- potassium niobate (KNbO3) in R-3, (10-11) facet, slab thickness = 9.1 Å: HSE06 calculated smallest direct gap 5.523 eV
- BaLaPd2Sb2 in P-3m1: optB88-vdW (remark: doubtful) N(E) within ~0.4 eV of EF 0.458 states/eV per atom
- YNi2Zn4 in I4/mmm, (101) surface, 11.7 Å film: r2SCAN+rVV10 surface energy 1.90 J/m²
- Al3PAs2 in I-4m2: LDA calculated band gap 1.34 eV